Calculated properties

Within the learned potential PET-MAD, at its own relaxed structure and not DFT's, La3C2O2 (I4/mmm) is found to have an equilibrium volume predicted by a machine-learned interatomic potential of 17.49 Å³ per atom, a formation energy from a machine learning potential at its own optimized geometries of -1.906 eV/atom and a ML-potential decomposition energy (negative if stable, all structures relaxed with the same potential) of 40 meV per atom. ZrPtZn (Pnma) was studied in the learned potential PET-MAD, at its own relaxed structure and not DFT's, where its equilibrium volume predicted by a machine-learned interatomic potential equals 17.30 Å³ per atom, its formation energy from a machine learning potential at its own optimized geometries equals -0.891 eV/atom and its ML-potential decomposition energy (negative if stable, all structures relaxed with the same potential) equals 38 meV per atom.